When a Mo adatom on Zn(0001) is calculated with r2SCAN+rVV10 (remark: functionals disagree on its spin), the nearest-neighbor Zn distance at the saddle point of the minimum-barrier hop is 2.57 Å, the adatom z coordinate at the saddle point of the easiest hop, with the clean surface's topmost atom at z = 0 is 1.99 Å, the Bader charge at the saddle point of the lowest-barrier hop is 0.21 e and the adatom local spin magnetic moment, magnitude, by Hirshfeld analysis at the saddle of the minimum-barrier hop is 4.41 μB.
When a single adatom of Ru on the Cu(100) substrate capped with one pseudomorphic Zn layer is calculated with r2SCAN+rVV10 (remark: the adatom is metastable, as it's lower once it enters or rearranges the surface; the adatom is partly embedded, or the surface buckles under it; functionals disagree on its spin; the added element's arrangement is assumed), the shortest interatomic distance to Zn at the equilibrium adsorption site (lowest in energy) is 2.46 Å, the vertical adatom height in the most favourable adsorption site, referenced to the clean surface's outermost atom is 1.63 Å, the Bader charge q in the most favorable site is -0.28 e and the absolute value of the Hirshfeld-projected spin moment on the adatom, most stable site is 1.73 μB.